## ScPtZn3 (Pm-3m, #221)
r²SCAN results
D(E_F) with spin-orbit interaction: 0.50 per eV per atom
cohesion energy calculated with SO coupling: 3.33 eV/atom

## Ti2VPt (Ama2, #40)
r²SCAN results
D(E_F) with spin-orbit interaction: 0.82 per eV per atom
cohesion energy calculated with SO coupling: 5.42 eV/atom